| crystal | symmetry | case | theory | result |
|---|---|---|---|---|
| Ga2Sn2S5 | P-3m1, #164 | - | rev-vdW-DF2 | formation enthalpy -0.55 eV/atom |
| Ti2CaBaO6 | Fm-3m, #225 | same cell size and shape as BaSrTi2O6 | PET-OMAD-S+D3(BJ) (machine-learned potential) | lowest zone-centre optic mode frequency (negative when imaginary) -135.9 cm⁻¹ |